Computed values

Q: What does LDA give for the polar Pca2₁ phase of HfO₂ with 3.12 cat.% La and H on 1.56% of anion sites (0 GPa, one Hf₃₁LaO₆₃H quasirandom supercell, spatially uniform +P to −P switching, cross-plane oxygen motion through Pbcm) (remark: the same calculation in r2SCAN+rVV10 missed its lab check; real films switch at far lower fields)?
A: The intrinsic E_c from the steepest slope of the path (forward) is 18.1 MV/cm and the intrinsic coercive field for backward switching, from the steepest slope of the energy path is 18.2 MV/cm.

Q: What does ωB97M-V//ωB97X-D3(BJ) give for gaseous Zr(O)H (name: hydridooxozirconium)?
A: The adiabatic electron affinity is 1.18 eV.

Q: What does HSE06 on r2SCAN geometries give for an O atom (bonded to 4 In; 3.74 Å from the defect) at interstitial H (charge +1; as a hydroxyl; nearest metals In at 2.6 Å, In at 2.6 Å, In at 2.6 Å, In at 2.8 Å and In at 3.2 Å) in amorphous indium gallium oxide with an atomic In:Ga ratio of 3:1 (remark: such values missed their lab check; a learned potential made the glass; includes a lasting rearrangement of the glass)?
A: The ¹⁷O C_Q is 1.10 MHz.

Task: estimate the rev-vdW-DF2 result for the band of the symmetric Si-C stretch of CH3 bonded to Si (one mode per cell) at the reacting site before the step O-SiMe3* + Al2Me6 → O-Al2Me5* + SiMe4 (earlier: SiMe3(NMe2) binds at O-H and loses NMe2 as HNMe2) on hydroxylated (0001) surface of α-Al₂O₃ at a bridging OH coverage of 15.3 nm⁻² (supercell cross-section 1.4 nm²).
Answer: average length of the bonds undergoing the stretching vibration 1.894 Å